Calculated properties

When vacancy-mediated migration of Zn in hafnium diboride [P6/mmm, hexagonal] (replacing hafnium, with a hafnium-site vacancy as its partner) is calculated with DFT (r2SCAN) (remark: not checked against measurements; an upper bound; activation energies built on it missed their lab check), the migration barrier within the (001) plane is 4.92 eV, the upper bound on the 3D migration barrier is 9.03 eV and the energy of the highest solute–vacancy exchange transition state above the lowest-energy solute–vacancy pair is 0.02 eV.
We ran DFT (r2SCAN) on Lu2Au2In intermetallic [P4/mbm, tetragonal] (remark: not checked against measurements; the lattice has imaginary phonons at 295 K in one or more functionals) and found that its In s contribution to the projected density of states at the Fermi level is 1 % and its PDOS_In-p(E_F)/ΣPDOS(E_F) is 16 %.
When the elementary step Ta(CH3)3Cl2* → Ta(CH3)3Cl* + Cl* on the Al termination of Al3Ta(110) at 17.9 nm⁻² Ta precoverage (slab area 1.4 × 10⁻¹⁴ cm² per cell) is calculated with r²SCAN+rVV10//rev-vdW-DF2 (remark: the same calculation in rev-vdW-DF2 missed its lab check on clean surfaces' barriers; it may split as it lands), the transition-state energy relative to the adsorbed reactant is 0.25 eV.
When an O vacancy near the interface of SiO2 on Si0.75Ge0.25(001) strained to Si (0.4 Å into the amorphous SiO2 from interface 1, at a site bonded to 2 Si) is calculated with hybrid DFT (HSE06) (remark: one site in one model; one charge is only metastable; this method missed its lab check; includes rebonding), the vertical transition level relative to the valence band maximum of Si0.75Ge0.25, q = +1 → 0 is 0.92 eV, the lattice relaxation energy following the vertical +1 → 0 transition is 3.69 eV and the total mass-weighted displacement, +1/0 is 18.6 amu^½ Å.